Ga2Ag5Sr2 (space group P4/mmm, no. 123) by DFT-r2SCAN -> L* (CIELAB colour) 83, CIELAB a* (+ red, − green) -2, b* (CIELAB color) 1, CIELAB chroma 3
ScY2LaO (space group P4/mmm, no. 123) by DFT-r2SCAN -> L* (CIELAB colour) 79, CIELAB a* (+ red, − green) 0.00, b* (CIELAB color) 1, CIELAB chroma 1
Zn8Sc3Y (space group P3m1, no. 156) by DFT-r2SCAN -> L* (CIELAB colour) 79, CIELAB a* (+ red, − green) -1, b* (CIELAB color) 11, CIELAB chroma 11
Mg3SrBa2 (space group P4/mmm, no. 123) by DFT-r2SCAN -> L* (CIELAB colour) 79, CIELAB a* (+ red, − green) -3, b* (CIELAB color) -1, CIELAB chroma 3
Cu4Sc3Si4 (space group Immm, no. 71) by DFT-r2SCAN -> L* (CIELAB colour) 76, CIELAB a* (+ red, − green) -1, b* (CIELAB color) 2, CIELAB chroma 2
AgPd5 (space group Cmmm, no. 65) by DFT-r2SCAN -> L* (CIELAB colour) 85, CIELAB a* (+ red, − green) 0.00, b* (CIELAB color) 4, CIELAB chroma 4
Pt2BiSe3 (space group P-3m1, no. 164) by r²SCAN+rVV10 -> L* (CIELAB colour) 78, CIELAB a* (+ red, − green) -1, b* (CIELAB color) 4, CIELAB chroma 4
La2ScIr4As3 (space group P-4m2) by DFT-r2SCAN -> L* (CIELAB colour) 72, CIELAB a* (+ red, − green) 4, b* (CIELAB color) -5, CIELAB chroma 6